Computed values

[r²SCAN on r²SCAN+rVV10 geometries] bare Mo(110) surface, surface Mo atom (bonded to 10 Mo, and to Al of the adsorbate; level with the adsorbate-free surface's top heavy atom; one of 3 alike) beside reacted AlHMe2 (split into CH3Al (on Mo), H (on Mo) and CH3 (on Mo)), θ = 0.89 nm⁻² (remark: other products may be lower): ground-state partial charge on Mo from Bader analysis = -0.33 e, atoms-in-molecules (AIM) charge on Mo with the core vacancy present and its charge counted = -0.79 e, initial-state Mo 3d5/2 CLS range over like atoms (max − min) = 0.26 eV
[r²SCAN on r²SCAN+rVV10 geometries] hydroxylated monoclinic HfO2(-111), with 2.3 terminal OH and 2.3 bridging OH per nm², Mo atom (bonded to 2 O and 2 Cl, and to 2 O of the surface) of intact adsorbed MoO2Cl2, coverage 0.76 per nm² (remark: less sure, as electrons probably drifted into a level that the hole pulls down): atoms-in-molecules (AIM) charge on Mo with the core vacancy present and its charge counted = 2.27 e, number of electrons gained by the adsorbate on core-hole formation from Bader analysis, which overestimates the charge transfer = 0.47
[r2SCAN] RuAl (Pm-3m), Mo on Ru's site: q_Bader(Mo) = -0.12 e, Mo magnetic moment = 0.0 Bohr magnetons, relaxation volume = 4.8 Å³, closest Mo-Ru contact = 2.62 Å, closest Mo-Al contact = 2.65 Å
[r2SCAN] Mo on Ru's site in amorphous Ru50Ta50, mean over sites (remark: a learned potential made the glass): net atomic charge of Mo from Bader analysis = 0.08 e, Bader atomic volume of Mo = 15.4 Å³, μ(Mo) = 0.0 Bohr magnetons, nearest-neighbour distance from Mo = 2.50 Å
[r2SCAN] an extra Mo atom in borosilicate glass with four B to 15 Si, charge 0, mean over cells (remark: the glass is a bond-switching model): Q_Bader(Mo) at the saddle point of the migration path = 0.58 e, net spin moment at the migration saddle point = 4 Bohr magnetons, nearest-neighbor distance of Mo at the transition state of migration = 2.25 Å, host strain energy at the saddle point of the hop = 2.72 eV
[r2SCAN] amorphous Ta50N32O18 with one added Mo atom, optimized from starting points in the largest free-volume pockets, avg. over sites (remark: a learned potential made the glass): Q_B(Mo), relaxed site = 0.67 e, Bader volume of Mo at its equilibrium site = 15.8 Å³, local magnetic moment of Mo in the relaxed position = 0.1 Bohr magnetons, shortest Mo–X distance (X = any atom), relaxed geometry = 2.06 Å
[r²SCAN on r²SCAN+rVV10 geometries] bare Ir(111) surface, Mo atom (bonded to 6 C, and to 2 Ir of the surface) of intact adsorbed Mo(CO)6, θ = 0.98 nm⁻² (remark: at best metastable, as a reacted form is lower): ground-state partial charge on Mo from Bader analysis = 1.31 e, atoms-in-molecules (AIM) charge on Mo with the core vacancy present and its charge counted = 0.97 e, number of electrons gained by the adsorbate on core-hole formation from Bader analysis, which overestimates the charge transfer = 0.95
[r2SCAN] molybdenite (moly disulfide) (P63/mmc), defect pair of interstitial H and a Cl-on-S substitution, 2H polytype, experimental lattice constants, charge state 0: q_Bader(Mo) for one atom 2.5 Å from the defect center (lower of 2 distinct values at this distance) = 1.17 e, q_Bader(Mo) at 2.5 Å from the defect centre (mean of 2 atoms, higher-valued of 2 distinct sets there) = 1.26 e, q_Bader(S) for one atom 3.0 Å from the defect center (lower of 2 distinct values at this distance) = -0.67 e, q_Bader(S) at 3.0 Å from the defect centre (mean of 2 atoms, higher-valued of 2 distinct sets there) = -0.61 e, mean Bader charge on 2 S atoms at 3.2 Å from the defect centre = -0.63 e, mean Bader charge on 2 S atoms at 3.5 Å from the defect centre = -0.59 e